Simulation summary

crystal  symmetry  method  G-modulus [GPa]  E [GPa]  Poisson's ratio  crystallographic density D<sub>x</sub> [g/cc]  inverse volume compressibility [GPa]  A<sub>U</sub>
Ag2SiSe3  P21/c  r2SCAN  13.8  36.7  0.33  5.46  35.7  0.15
orthorhombic Co2 Fe1 Pt6  Fmmm  r2SCAN  94.1  249  0.32  17.5  235  0.78
MgTi2(PO4)3  R-3c  r2SCAN+U  65.3  169  0.29  3.07  134  0.09
SrInGe  C2/m  r2SCAN  23.9  60.7  0.27  5.60  43.0  0.71
CoGaCrO4  P4122  r2SCAN+U  80.8  213  0.32  5.56  194  0.56
trigonal In2 Mn1 Rh3  P-3m1  r2SCAN  79.2  206  0.30  10.5  173  0.34
trigonal C1 Ga2 N1 Zr4  P-3m1  r2SCAN  96.3  236  0.23  6.65  144  0.04
triclinic C<sub>4</sub>H<sub>8</sub>AsOPS<sub>2</sub>  P-1  r2SCAN+rVV10  8.2  20.8  0.26  2.11  14.5  1.9
cubic terbium ruthenate  Fd-3m  r2SCAN  96.2  251  0.30  7.97  212  0.00
orthorhombic Ag1 Ba2 Si3  Fddd  r2SCAN  39.3  95.1  0.21  4.85  54.3  0.22
Mg3ZrTi2N6  C2/m  r2SCAN  152  366  0.20  4.60  204  0.37
hexagonal La3 Sb5 Ti1  P6<sub>3</sub>/mcm  r2SCAN+rVV10  37.1  93.6  0.26  7.16  65.2  0.05